At the DFT (PBEsol) level, monoclinic Ac₂INSe (space group C2/m) shows a calculated Eg of 0.99 eV.

Measurements on unstrained As2Cd (I4122) find a band gap of 1.0 eV (approximate value, crystalline). At the DFT (LDA) level, tetragonal As₂Cd (space group I4₁22) (-2.25% uniaxial strain parallel to [110]) (remark: doubtful: the gap is so narrow that the bands may be crossed or inverted) shows a calculated Eg of 0.10 eV.

According to DFT (PBEsol), AlInGa2S4Se2 (space group P1) (+0.8% uniaxial strain along [010]) has a calculated Eg of 0.58 eV.

At the HSEsol+SOC level, monoclinic AlIn₂MgSr₂ (space group Cm) (+1.5% uniaxial strain parallel to [010]) shows a calculated Eg of 0.00 eV.